| formula | system | theory | remark | molecular ΔE_ads (negative for binding) [eV] |
|---|---|---|---|---|
| bare W(110) | bis(acetylacetonato)dioxomolybdenum adsorbed on a full inhibitor layer of (dimethylamino)trimethylsilane (bound by SiMe3(NMe2) → SiC5H14N* + ½ H2; 2.0 per nm²), 1.48 nm² cell | rev-vdW-DF2//r2SCAN+rVV10 | not checked against measurements; the inhibitors move aside, over an unknown barrier | -2.08 |
| Si0.5Ge0.5(100) with OH on each dimer's Si and H on its Ge, on alternate sides of the row | MoOCl4 adsorbed, supercell area of 1.22 nm² | r2SCAN+rVV10 | not checked against measurements; an electron probably moves on adsorption; one random arrangement of the alloy | -1.79 |
| clean Cu(111) | HfCl4 adsorbed on a full inhibitor layer of 1-hexene (bound by BuCHCH2 → C6H11* + ½ H2; 2.7 per nm²), supercell area of 1.48 nm² | optB88-vdW//r2SCAN+rVV10 | not checked against measurements | -0.74 |
| F-terminated amorphous HfO2 (6.7 F nm⁻²) | tricarbonyl(trimethylenemethane)ruthenium adsorbed on a full inhibitor layer of butanethiol (bound by BuSH + F* → C4H9S* + HF; 4.2 per nm²), supercell area of 1.19 nm² | ωB97M-V//r2SCAN+rVV10 | not checked against measurements; one patch of a glass that a learned potential made; the slab has a lower form | -0.76 |
| bare WC(0001) with W termination | tricarbonyl(trimethylenemethane)ruthenium adsorbed, supercell area of 0.88 nm² | RPBE//r2SCAN+rVV10 | not checked against measurements; the adsorbed molecule has a nearly broken bond | -3.14 |
| (101) surface of α-cristobalite SiO2 with an areal chlorine density of 4.9 nm⁻² | methoxo(methyl)bis(methylcyclopentadienyl)hafnium adsorbed, supercell area of 1.63 nm² | r2SCAN+rVV10 | not checked against measurements | -0.63 |
| H–Si(110) (every top-layer Si singly H-terminated) | MoOCl4 adsorbed, supercell area of 1.25 nm² | rev-vdW-DF2//r2SCAN+rVV10 | not checked against measurements; an electron probably moves on adsorption | -0.62 |
| clean Ru(0001) | bis(2,4-dimethylpentadienyl)ruthenium adsorbed on a full inhibitor layer of (dimethylamino)trimethylsilane (bound by SiMe3(NMe2) → SiC5H14N* + ½ H2; 1.9 per nm²), supercell area of 1.57 nm² | r2SCAN+rVV10 | not checked against measurements | -0.70 |
| non-crystalline Al2O3 with 7.2 surface OH groups per square nanometer | MoCl5 adsorbed on a full inhibitor layer of trimethoxy(phenyl)silane (bound by SiPh(OMe)3 + H* → SiC8H11O2* + CH4O; 1.8 per nm²), less one molecule per cell,, supercell area of 1.11 nm² | HSE06-D3(BJ)//r2SCAN+rVV10 | not checked against measurements; one patch of a glass that a learned potential made; the slab has a lower form | -1.80 |
| clean Pt(111) | tricarbonyl(trimethylenemethane)ruthenium adsorbed on a full inhibitor layer of acetic acid (bound by AcOH → C2H3O2* + ½ H2; 7.2 per nm²), supercell area of 1.67 nm² | r2SCAN+rVV10 | not checked against measurements | -0.38 |
| hydroxylated (-111) surface of monoclinic ZrO2, with 4.5 bridging OH groups per nm² | tetrakis(dimethylamido)zirconium adsorbed on a full inhibitor layer of butanethiol (bound by BuSH + OH* → C4H9S* + H2O; 3.0 per nm²), supercell area of 1.33 nm² | ωB97M-V//r2SCAN+rVV10 | not checked against measurements | -1.31 |
| clean (100) surface of TiN | H2 adsorbed on a full inhibitor layer of trichloro(propyl)silane (bound by Si(nPr)Cl3 → SiC3H7Cl2* + Cl*; 1.7 per nm²), supercell area of 1.78 nm² | r2SCAN+rVV10 | this method missed its lab check on layers' densities and losses | -0.32 |
| clean Mo(110) | tris(tert-butoxy)(hydroxy)silane adsorbed on a full inhibitor layer of aniline (bound by aniline → C6H6N* + ½ H2; 2.6 per nm²), supercell area of 1.54 nm² | rev-vdW-DF2//r2SCAN+rVV10 | not checked against measurements | -0.84 |
| GaN(0001) fully covered by OH and H2O in a 3:1 ratio, one per top Ga site | MoO2Cl2 adsorbed, supercell area of 1.05 nm² | optB88-vdW//r2SCAN+rVV10 | not checked against measurements; includes a rearrangement of the surface; the polar slab has an unscreened field; the slab has a lower form | -1.31 |
| bare Ir(111) | MoF6 adsorbed, 1.02 nm² cell | r2SCAN+rVV10 | the adsorbed molecule has a nearly broken bond | -1.00 |
| clean Rh(111) | HfCl4 adsorbed on a full inhibitor layer of (dimethylamino)trimethylsilane (bound by SiMe3(NMe2) → SiC5H14N* + ½ H2; 2.0 per nm²), supercell area of 0.99 nm² | optB88-vdW//r2SCAN+rVV10 | not checked against measurements; it binds more strongly between the inhibitors; its electronic state is in doubt; r2SCAN+rVV10's magnetism here may be an artefact | -0.86 |
| disordered RuO2 layer on Ru(0001), with 3.8 OH per nm² (a model of ruthenium's native oxide) | H2O adsorbed on a full inhibitor layer of aniline (bound by aniline + OH* → C6H6N* + H2O; 3.8 per nm²), 1.57 nm² cell | RPBE//r2SCAN+rVV10 | r2SCAN+rVV10 missed its lab check on layers' densities and losses; its electronic state is in doubt; one patch of a glass that a learned potential made | -0.11 |
| bare (010) surface plane of NiSi (Pnma indexing, shortest cell edge along b) | MoO2Cl2 adsorbed on a full inhibitor layer of (dimethylamino)trimethylsilane (bound by SiMe3(NMe2) → SiC5H14N* + ½ H2; 0.9 per nm²), supercell area of 1.13 nm² | optB88-vdW//r2SCAN+rVV10 | not checked against measurements; includes a rearrangement of the surface; the slab has a lower form | -2.40 |
| amorphous Ta2O5 with 4.7 OH per nm² | H2O adsorbed on a full inhibitor layer of ethanol (bound by EtOH + OH* → C2H5O* + H2O; 4.7 per nm²), 1.27 nm² cell | ωB97M-V//r2SCAN+rVV10 | r2SCAN+rVV10 missed its lab check on layers' densities and losses; one patch of a glass that a learned potential made; the slab has a lower form | -0.67 |
| amorphous Si3N4 with 4.3 NH2 and 4.3 NH per nm² | bis(N,N'-diisopropylacetamidinato)cobalt adsorbed, 2.33 nm² cell | rev-vdW-DF2//r2SCAN+rVV10 | not checked against measurements; one patch of a glass that a learned potential made; the slab has a lower form | -1.12 |
| rutile SnO2(110) with 4.7 nm⁻² terminal OH and 4.7 nm⁻² bridging OH | MoO2Cl2 adsorbed on a full inhibitor layer of (dimethylamino)trimethylsilane (bound by SiMe3(NMe2) + H* → SiC3H9* + C2H7N; 2.3 per nm²), less one molecule per cell,, supercell area of 1.29 nm² | HSE06-D3(BJ)//r2SCAN+rVV10 | not checked against measurements; sensitive to the slab's thickness | -1.13 |